willemite-II Si3N4 (space group I-43d); DFT-PBE; total-energy difference E − E_P31c 91.16 meV per atom
gamma-Ge3N4 (space group Fd-3m); PET-MAD-S 1.6+D3(BJ) (machine-learned potential); total-energy difference E − E_P31c 85.52 meV per atom
Sn3N4 (space group P63); DFT-PBEsol; total-energy difference E − E_P31c -3.04 meV per atom